Calculated properties

At the HSE06 level, CaLa2Si2 [P4/mbm, No. 127] shows a mean density of states in a window of roughly ±0.4 eV centred on E_F of 0.328 states/eV per atom. According to r2SCAN, the (110) surface of Hf2RhZn [P4/mmm] (9.3 Å film) has an E_surf of 1.77 J/m^2. According to PBEsol, the Vac_Pd^0 defect in V3PdCu [I4mm, No. 107] (25-atom host supercell) has a mean density of states in a window of roughly ±0.4 eV centred on E_F of 0.921 states/eV per atom. At the BEEF-vdW level, the (10-10) face of Sr2RuGa3 [P6_3/mmc, No. 194] (14.9 Å thick film) shows a work function Φ of 2.62 eV. According to optPBE-vdW, ordered Cd0.8Zn0.2S [I-4, No. 82] has a calculated largest gap near E_F of 1.110 eV and a calculated electronic gap between occupied and empty levels of 1.110 eV. At the HSE12s level, the (110) face of Ba2CaFeO6 [Fm-3m, No. 225] (5.8 Å thick film) (remark: doubtful: this k-mesh is coarse for a metal) shows an ionisation energy of 5.26 eV. At the PBEsol level, the Fe_Mn defect in Mn2CoPtNi2Al2 [P-4m2, No. 115] (1 in every 8 substituted) shows a mean density of states in a window of roughly ±0.4 eV centred on E_F of 0.546 states/eV per atom, a spin polarization P close to the Fermi level of -2.90 %, a net spin magnetization integrated over the cell of 32.86 μ_B and a max. atomic spin moment m_s of 3.190 μ_B. According to HSE06, LaNi2SbC [Cmcm, No. 63] has a calculated bandgap of 0.00 eV. At the BEEF-vdW level, the (0001) face of Ni [R-3m, No. 166] (12.0 Å thick film) shows a work function Φ of 5.23 eV. When Ni (fcc, Fm-3m) is measured, the work function is 5.15 eV. At the PBEsol+DMFT level, Ti3FeS6 [P-31c, No. 163] shows a maximum dynamically screened moment of a d shell in the paramagnetic state of 3.008 μ_B and a max. d-shell μ_inst of 3.141 μ_B. At the r2SCAN level, the Au_Hf^0 defect in HfAuAl [P-6m2, No. 187] (36-site supercell, all Δμ = 0 relative to the elemental phases) shows a defect formation enthalpy ΔH_f of 1.54 eV. At the PBEsol level, a neutral Au vacancy in V2AuS4 [Imm2] (35-atom cell) shows a mean density of states in a window of roughly ±0.4 eV centred on E_F of 0.611 states/eV per atom.